Computed values

Calculations on Ag₂BeGeTe₃Se [P1] (-1.5% biaxial strain parallel to (001)) with r²SCAN yield a calculated band gap of 0.68 eV.

With HSE06, we obtain for AlGa3P3As [R3m] a calculated band gap of 2.17 eV.

With PBEsol, we obtain for Ti3Ir2CuGa2Al [Amm2] a calculated band gap of 0.00 eV.

With evGW@r²SCAN, we obtain for gamma-Sn₃N₄ a calculated band gap of 1.49 eV. When it is measured, the band gap is 1.6 eV (γ, spinel, direct, approximate).

With sX-LDA, we obtain for CdSiBi₂ [I4̄2d] a calculated band gap of 0.00 eV.

With HISS, we obtain for CrB-type VB (-2.4% axial strain in the [010] direction) a calculated band gap of 0.00 eV. In the lab, unstrained VB (Cmcm) shows a band gap of 0 eV (metallic, no gap).

Calculations on Mg₃Ba₃AsP₂H₃ [R3] with HSE06 yield a calculated band gap of 2.56 eV.

With evGW0@r²SCAN, we obtain for Mg2CdZn3Te6 [P3m1] (+0.8% biaxial strain in the (0001) plane) a calculated band gap of 2.45 eV.

Calculations on β′-MoO₃ with LDA yield a calculated band gap of 1.25 eV. As measured, MoO3 (α, orthorhombic) has a band gap of 3.0 eV (bulk, approximate value).

With HSE12, we obtain for Pt3Sn2Pb [R32] a calculated band gap of 0.00 eV.

Calculations on ZnLiKTe₂ [I4̄m2] with PBEsol+D3 yield a calculated band gap of 1.56 eV.

Calculations on AlGaS₂Se [Cm] (+0.5% biaxial strain parallel to (100)) with GW (G₀W₀@HSE06) yield a calculated band gap of 3.66 eV.

With HSE06, we obtain for PtMoNb₂ [Fm3̄m] a calculated band gap of 0.00 eV.

With HLE17, we obtain for Cd2Hg4Se5S [Cm] a calculated band gap of 0.44 eV.

Calculations on SnTi₂ZrS₈ [P2/m] with HSE06+D3(BJ) yield a calculated band gap of 0.73 eV.

Calculations on Ir₅Ta [Cmmm] (+1.5% biaxial strain parallel to (001)) with mBEEF yield a calculated band gap of 0.00 eV.

With CAM-B3LYP, we obtain for SnPbSSe [R3m] (under 2 GPa) (remark: doubtful: the cell's symmetry or starting geometry may have kept it from a lower structure) a calculated band gap of 2.38 eV.

With HSE06, we obtain for GaO [Imm2] a calculated band gap of 2.81 eV.

With r²SCAN, we obtain for Co₂ScHf₃ [Fmm2] a calculated band gap of 0.00 eV.

With HSE12s, we obtain for ZnCo₂ZrHf [Imm2] (+2.25% uniaxial deformation along [010], cell otherwise fixed) a calculated band gap of 0.00 eV.

Calculations on In₃CuSr₂ [Cm] with r²SCAN+SOC yield a calculated band gap of 0.00 eV.

Calculations on PtSn₂HfS₈ [C2/m] with DD-r²SCANH+SOC yield a calculated band gap of 1.77 eV.

Calculations on NaCsTe [F-43m] with rSCAN yield a calculated band gap of 1.98 eV.

Calculations on Cs₅F₄Cl [C2/m] (sheared by +2.25% between the [100] and [010] axes) with rMS-RPBEl yield a calculated band gap of 6.13 eV.

With PBEsol, we obtain for InHfTi₂ [Cmmm] a calculated band gap of 0.00 eV.

With rVV10, we obtain for NbTiSe₄ [P2/m] (-2% biaxial strain parallel to (001)) a calculated band gap of 0.00 eV.

Calculations on Ti₂ZrHf₃N₆ [P4/mmm] with v2-sregTM yield a calculated band gap of 0.00 eV.

Calculations on CrMo₄ [P1̄] with HSEsol yield a calculated band gap of 0.00 eV.

With HSE06, we obtain for SrSiTeO₆ [P6̄c2] (using the BaSiTeO₆ cell parameters) a calculated band gap of 5.07 eV.

Calculations on Au2Bi2O2SSe [P4mm] with HISS yield a calculated band gap of 1.06 eV.

With HSE06, we obtain for InCuCdMgSe₄ [Cm] a calculated band gap of 0.93 eV.

With DSH, we obtain for Sn₃Ge₂S₁₀ [P3̄m1] (-1.6% biaxial strain parallel to (0001)) a calculated band gap of 1.78 eV.